First-principles data

Task: estimate the r²SCAN result for Ni7P4 (P-6m2).
Answer: E_f -0.42 eV per atom

Task: estimate the r²SCAN result for AlFO3Sr2 (P4/nmm, no. 129).
Answer: E_f -3.43 eV per atom

Task: estimate the r²SCAN+rVV10 result for Zr5Ga2C3 (zirconium gallium carbide) (R-3m, no. 166).
Answer: E_f -0.90 eV per atom

Q: What does r²SCAN give for SrNdNi2Ge4 (strontium neodymium nickel germanide) (Amm2, no. 38)?
A: The E_f is -0.67 eV per atom.

Task: estimate the r²SCAN result for PdAu6 (R-3m).
Answer: E_f -0.03 eV per atom

Task: estimate the r²SCAN+U result for Na4Mn2Si3O10 (C2/c).
Answer: E_f -2.60 eV per atom

Task: estimate the HSE06 result for cubic double perovskite Ba2O6UZn.
Answer: E_f -2.89 eV per atom

Task: estimate the HSEsol result for Ca8HfO48Te8Ti7 (P312, no. 149).
Answer: E_f -2.40 eV per atom

Q: What does r²SCAN give for Ti2Ta2NbC5 (titanium tantalum niobium carbide) (R3m, no. 160)?
A: The E_f is -0.81 eV per atom.

Q: What does r²SCAN give for Sc4ZrN5 (I4/m)?
A: The E_f is -2.17 eV per atom.

Task: estimate the r²SCAN result for Ag8Zn4In (C2/m).
Answer: E_f -0.02 eV per atom

Task: estimate the r²SCAN result for intermetallic CrAu5 (Cmmm, no. 65).
Answer: E_f -0.06 eV per atom

Q: What does r²SCAN+rVV10 give for O7Sc2Si2 (P21/m, no. 11)?
A: The E_f is -3.43 eV per atom.

Task: estimate the r²SCAN result for Ti4NbBi4 (I4/m).
Answer: E_f -0.24 eV per atom

Q: What does r²SCAN+rVV10 give for La3AsO (Pm-3m)?
A: The E_f is -1.74 eV per atom.

Q: What does r²SCAN give for Ti3S (titanium sulfide) (Cmcm, no. 63) (spin-restricted)?
A: The E_f is -0.92 eV per atom.